Computed values

In$_{3}$Ga$_{4}$P$_{6}$As (space group R3m) (+3% equibiaxial strain in (0001), other strain components zero) was studied in PBEsol, where its strain energy equals 20.84 meV per atom and its average in-plane normal stress (+ tensile, − compressive) equals 4.576 GPa.
Within PET-MAD-S 1.6+D3(BJ) (machine-learned potential), ordered AlAs$_{0.4}$P$_{0.6}$ (space group R3m) (+1.5% equibiaxial strain in (0001), other strain components zero) is found to have a strain energy of 5.538 meV per atom and an average in-plane normal stress (+ tensile, − compressive) of 2.708 GPa.
Within r2SCAN, MgCdZn$_{2}$S$_{4}$ (space group Cm) (ε$_{biax}$ = +1.6% in the (001) plane) is found to have a strain energy of 3.004 meV per atom and an average in-plane normal stress (+ tensile, − compressive) of 1.374 GPa.
Within r2SCAN, FrCs$_{3}$Br$_{4}$ (space group Cmmm) (ε$_{biax}$ = -0.75% in the (010) plane) is found to have a strain energy of 0.575 meV per atom and an average in-plane normal stress (+ tensile, − compressive) of -0.252 GPa.
zinc blende InSb (under uniaxial strain of +2% in the [110] direction) was studied in PBEsol, where its strain energy equals 2.263 meV per atom and its uniaxial stress σ (positive in tension) equals 1.067 GPa.
LaAgOSe (space group P4/nmm) (under uniaxial strain of +2% in the [001] direction) was studied in PBEsol, where its strain energy equals 1.402 meV per atom and its uniaxial stress σ (positive in tension) equals 1.184 GPa.
NbAs (space group I4$_{1}$md) (+2% equibiaxial strain in (110), other strain components zero) was studied in r2SCAN+rVV10, where its strain energy equals 17.78 meV per atom and its average in-plane normal stress (+ tensile, − compressive) equals 7.746 GPa.
L12 Pt3Ag (space group Pm-3m) (+1.6% uniaxial strain along [001]) was studied in PET-OMat-S (machine-learned potential), where its strain energy equals 1.248 meV per atom and its uniaxial stress σ (positive in tension) equals 1.614 GPa.
Within r2SCAN+SOC, kesterite Cu$_{2}$ZnSnS$_{4}$ (ε$_{biax}$ = +2.4% in the (001) plane) is found to have a strain energy of 5.867 meV per atom and an average in-plane normal stress (+ tensile, − compressive) of 1.939 GPa.
Within r2SCAN, Sr$_{2}$Li$_{2}$HfSe$_{5}$ (space group C2/m) (ε$_{biax}$ = -1% in the (001) plane) is found to have a strain energy of 1.534 meV per atom and an average in-plane normal stress (+ tensile, − compressive) of -1.013 GPa.
Within MACE-MPA-0 (machine-learned potential), C11b Cr$_{2}$Al (ε$_{biax}$ = +1.6% in the (110) plane) is found to have a strain energy of 6.344 meV per atom and an average in-plane normal stress (+ tensile, − compressive) of 4.856 GPa.
CaZrGeO5 (space group C2/c) (-0.8% biaxial strain in the (001) plane) was studied in CHGNet 0.3.0 (machine-learned potential), where its strain energy equals 0.909 meV per atom and its average in-plane normal stress (+ tensile, − compressive) equals -1.316 GPa.
AgHg$_{2}$GaS$_{4}$ (space group I$\bar{4}$2m) (ε$_{biax}$ = -1% in the (001) plane) was studied in LDA, where its strain energy equals 0.799 meV per atom and its average in-plane normal stress (+ tensile, − compressive) equals -0.563 GPa.
HfZrO4 (space group Cmmm) (+1% biaxial strain in the (100) plane) was studied in PBEsol, where its strain energy equals 4.102 meV per atom and its average in-plane normal stress (+ tensile, − compressive) equals 5.372 GPa.
ZrNbAs (space group I4/mmm) (-0.8% biaxial strain in the (001) plane) was studied in PET-OMAD-S (machine-learned potential), where its strain energy equals 1.642 meV per atom and its average in-plane normal stress (+ tensile, − compressive) equals -1.899 GPa.
Within MACE-MPA-0 (machine-learned potential), SrTiF$_{6}$ (space group R$\bar{3}$m) (ε$_{biax}$ = -0.75% in the (0001) plane) is found to have a strain energy of 0.509 meV per atom and an average in-plane normal stress (+ tensile, − compressive) of -0.816 GPa.
Cd$_{2}$HgZnTe$_{4}$ (space group P3m1) (+4.5% [0001]/[11$\bar{2}$0] shear strain) was studied in r2SCAN, where its strain energy equals 2.705 meV per atom and its shear component of the stress tensor equals 0.572 GPa.
AlB$_{5}$P$_{5}$As (space group Pm) (under uniaxial strain of +1% in the [010] direction) was studied in r2SCAN, where its strain energy equals 1.197 meV per atom and its uniaxial stress σ (positive in tension) equals 2.905 GPa.
Ca$_{2}$SnO$_{4}$ (space group Pbam) (ε$_{biax}$ = +3% in the (001) plane) was studied in r2SCAN, where its strain energy equals 18.74 meV per atom and its average in-plane normal stress (+ tensile, − compressive) equals 7.365 GPa.
rhombohedral BaTiO$_{3}$ (space group R3m) (ε$_{biax}$ = -0.8% in the (11$\bar{2}$0) plane) was studied in LDA, where its strain energy equals 1.711 meV per atom and its average in-plane normal stress (+ tensile, − compressive) equals -2.571 GPa.
h-BN (space group P6$_{3}$/mmc) (under uniaxial strain of +0.75% in the [1$\bar{1}$00] direction) was studied in LDA, where its strain energy equals 1.305 meV per atom and its uniaxial stress σ (positive in tension) equals 6.363 GPa.
CaBi$_{2}$HfO$_{6}$ (space group R3) (ε$_{biax}$ = -1.2% in the (0001) plane) was studied in MACE-MPA-0 (machine-learned potential), where its strain energy equals 3.147 meV per atom and its average in-plane normal stress (+ tensile, − compressive) equals -2.766 GPa.
Zn6S5Te (space group Cm) (-1% uniaxial strain along [010]) was studied in r2SCAN, where its strain energy equals 0.609 meV per atom and its uniaxial stress σ (positive in tension) equals -0.937 GPa.
Within r2SCAN, cubic Cu$_{3}$N (ε$_{biax}$ = +2.25% in the (001) plane) is found to have a strain energy of 11.87 meV per atom and an average in-plane normal stress (+ tensile, − compressive) of 5.893 GPa.
Within rev-vdW-DF2, hexagonal Mg$_{3}$BN$_{3}$ (+1.5% equibiaxial strain in (0001), other strain components zero) is found to have a strain energy of 4.082 meV per atom and an average in-plane normal stress (+ tensile, − compressive) of 3.256 GPa.
Cu$_{2}$B$_{2}$S$_{3}$Se (space group C2) (ε$_{biax}$ = -2% in the (001) plane) was studied in PBEsol, where its strain energy equals 7.711 meV per atom and its average in-plane normal stress (+ tensile, − compressive) equals -4.350 GPa.
Within PET-OMat-S (machine-learned potential), CdCN$_{2}$ (space group R$\bar{3}$m) (ε$_{biax}$ = -1.5% in the (11$\bar{2}$0) plane) is found to have a strain energy of 3.269 meV per atom and an average in-plane normal stress (+ tensile, − compressive) of -2.567 GPa.
Within r2SCAN, BeGaAlTe$_{4}$ (space group I$\bar{4}$) (+1.6% equibiaxial strain in (001), other strain components zero) is found to have a strain energy of 3.962 meV per atom and an average in-plane normal stress (+ tensile, − compressive) of 1.312 GPa.
InAl$_{3}$P$_{2}$Sb$_{2}$ (space group R3m) (ε$_{biax}$ = +1.5% in the (0001) plane) was studied in PBEsol, where its strain energy equals 4.591 meV per atom and its average in-plane normal stress (+ tensile, − compressive) equals 1.866 GPa.
Within PBEsol, NaH$_{3}$N$_{3}$C$_{3}$O$_{3}$Cl (space group R3m) (-2.25% equibiaxial strain in (0001), other strain components zero) is found to have a strain energy of 3.081 meV per atom and an average in-plane normal stress (+ tensile, − compressive) of -1.671 GPa.
SiGe3 (space group R3m) (+1.5% biaxial strain in the (0001) plane) was studied in PBEsol, where its strain energy equals 5.393 meV per atom and its average in-plane normal stress (+ tensile, − compressive) equals 2.542 GPa.
Within r2SCAN, Al$_{2}$B$_{3}$N$_{5}$ (space group Imm2) (ε$_{biax}$ = +1% in the (001) plane) is found to have a strain energy of 2.332 meV per atom and an average in-plane normal stress (+ tensile, − compressive) of 5.285 GPa.